DFT results

[r2SCAN+rVV10] monoclinic CuInSn2SiN4 in Cc, monoclinic: theoretical least direct gap = 1.04 eV
[r²SCAN] monoclinic BaZr3O4N2 in C2/m, monoclinic: net magnetic moment = 0.00 μB/atom
[r2SCAN+rVV10] monoclinic OsSb2O7 in Cc, monoclinic: theoretical band gap = 0.00 eV
[r2SCAN+U+rVV10] orthorhombic Nb2VO7 (niobium vanadium oxide) in Pnna, orthorhombic: formation energy = -2.77 eV/atom
[r²SCAN] Ba2CuCoN2 in Pbcm: density = 5.85 g/cm³, energy above competing phases = 15 meV/atom, cohesive energy = 4.22 eV/atom, states at Fermi level = 0.08 per eV per atom
[r2SCAN+U] monoclinic Li2Zn6FeGaO8(CO3)2 in Pc, monoclinic: bulk modulus = 108 GPa
[r2SCAN+rVV10] rhombohedral Ti2Te3 (titanium telluride) in R-3c, rhombohedral: formation energy = -0.84 eV/atom
[r²SCAN] monoclinic CrGeO3(OH) in Cc, monoclinic: shear modulus = 127 GPa, Young's modulus = 315 GPa
[r²SCAN] V2Mn2C3 in Cmcm: largest atomic moment = 2.55 μB, magnetisation = 0.91 T, size of the spin polarisation at Fermi level = 24 %, lead of parallel spins over the best other order = 9.3 meV per magnetic atom
[r2SCAN+rVV10] MgAl2Se4 in Fd-3m: density = 4.24 g/cm³, energy above competing phases = 33 meV/atom, cohesive energy = 3.99 eV/atom
[r²SCAN] orthorhombic intermetallic HfCrSn2 in Immm, orthorhombic: density = 9.54 g/cm³, energy above competing phases = 75 meV/atom, cohesive energy = 4.21 eV/atom, states at Fermi level = 0.48 per eV per atom
[r2SCAN+U] orthorhombic CsCu4MgCoF18 in Pmmm, orthorhombic: volume = 13.9 Å³/atom
[HSE06] tetragonal KCoO2 (potassium cobalt oxide) in I-42d, tetragonal: theoretical band gap = 2.81 eV
[r2SCAN+rVV10] hexagonal ordered Rb0.5K0.5S in P-62m, hexagonal: shear modulus = 10 GPa, Young's modulus = 25 GPa
[r²SCAN] cubic Hf7Si (hafnium silicide) in Im-3m, cubic: density = 12.66 g/cm³, energy above competing phases = 345 meV/atom, cohesive energy = 6.10 eV/atom, states at Fermi level = 1.24 per eV per atom
[r2SCAN+U+rVV10] Hg2MnF6 in C2/c: density = 7.76 g/cm³, energy above competing phases = 21 meV/atom
[r2SCAN+rVV10] orthorhombic Ti2O3(SO4) in Cccm, orthorhombic: net magnetic moment = 0.00 μB/atom
[r2SCAN+rVV10, Reuss's bound at 300 K] tetragonal intermetallic ScHg2Sn in P4/mmm, tetragonal: Reuss bulk modulus at 300 K by r2SCAN = 68.9 GPa
[r2SCAN+rVV10] Cu5SeS4 in P-3m1: density = 5.07 g/cm³, energy above competing phases = 9 meV/atom, cohesive energy = 3.83 eV/atom, states at Fermi level = 0.55 per eV per atom
[r²SCAN] tetragonal intermetallic Mn2FeOs(101) slab in P4/mmm, tetragonal: surface energy = 2.45 J/m2
[r2SCAN with spin-orbit coupling in second variation] FeGe in P4/mmm: orbital moment of the most magnetic atom in r2SCAN = 0.062 μB
[r2SCAN+rVV10] Zn2SnO3(CO3) in P-1: density = 5.08 g/cm³, energy above competing phases = 118 meV/atom, cohesive energy = 4.78 eV/atom
[PET-OMat, harmonic, on a structure that the potential relaxed and DFT didn't] Mn2Ni3Si3 in P21/m: lowest optical phonon at Γ (negative if imaginary) by a learned potential = 32 cm⁻¹, highest phonon at Γ without the LO shift by a learned potential = 427 cm⁻¹, lowest phonon among the waves that double the cell (negative if imaginary) by a learned potential = 15 cm⁻¹, most imaginary phonon (negative, or 0 if there is none) by a learned potential = 0 cm⁻¹, top of the phonon spectrum by a learned potential = 435 cm⁻¹, mean phonon frequency by a learned potential = 245 cm⁻¹
[r2SCAN+rVV10] monoclinic In2GeSe5 in P2_1/c, monoclinic: formation energy = -0.48 eV/atom
[r²SCAN] tetragonal intermetallic ZrCoPd2 in P4/mmm, tetragonal: volume = 15.1 Å³/atom
[G0W0@HSE06 with spin-orbit coupling] rhombohedral InSb (indium antimonide) in R-3m, rhombohedral: inversion energy by G0W0 (negative if inverted) = 0.10 eV, margin of the class by G0W0 = 0.10 eV, lasting inversion energy by G0W0 = 0.10 eV
[r²SCAN] orthorhombic Mg3Ta2N4 (magnesium tantalum nitride) in Pmn2_1, orthorhombic: net magnetic moment = 0.00 μB/atom
[r2SCAN+rVV10] orthorhombic HgSnGeAs2(103) slab in Imma, orthorhombic: surface energy = 0.45 J/m2
[r2SCAN+rVV10] monoclinic Cu2MgGeSe4(110) slab in Pc, monoclinic: surface energy = 0.44 J/m2
[r2SCAN+U] Ni6FeO7 in C2/c: density = 6.63 g/cm³, energy above competing phases = 35 meV/atom
[r²SCAN] Mn4NiSi5 in P212121: largest atomic moment = 2.20 μB, magnetisation = 0.73 T, size of the spin polarisation at Fermi level = 63 %, lead of parallel spins over the best other order = 13.6 meV per magnetic atom
[r²SCAN] tetragonal ordered AuGa1.5Al0.5 in P4/mmm, tetragonal: volume = 18.6 Å³/atom